First-principles data

HfIr3B4 in P63/m | r2SCAN | reflectivity at 450 nm: 45 % | reflectivity at 550 nm: 46 % | reflectivity at 633 nm: 47 % | reflectivity at 650 nm: 46 %
Sc6Ni2Rh in Immm | r2SCAN | reflectivity at 450 nm: 49 % | reflectivity at 550 nm: 56 % | reflectivity at 633 nm: 57 % | reflectivity at 650 nm: 56 %
SrScIn4O8 in R3m | r2SCAN | reflectivity at 450 nm: 11 % | reflectivity at 550 nm: 7 % | reflectivity at 633 nm: 4 % | reflectivity at 650 nm: 4 %
Sc3NiCu2Al3 in P-62m | r2SCAN | reflectivity at 450 nm: 53 % | reflectivity at 550 nm: 57 % | reflectivity at 633 nm: 55 % | reflectivity at 650 nm: 55 %